Computed values

With r2SCAN+U, we obtain for Fe1 O9 V3 (space group Pnma) a density ρ of 2.28 g/cm^3 and an energy relative to competing phases of 50 meV per atom. With r2SCAN+U, we obtain for Mn1 Na1 O7 P2 (space group C2) a largest local moment of 3.41 μ_B, a magnetization of 0.00 T and a min(E_non-FM) − EFM of -2 meV per magnetic atom. Calculations on Hf1 Li2 Mg1 S4 (space group I4̄m2) with DFT-HSE06 yield a computed Eg^dir of 1.77 eV. Calculations on H6 Lu1 Na1 Os1 (space group F4̄3m) with DFT-r2SCAN yield a total magnetic moment per atom of 0.00 μB per atom.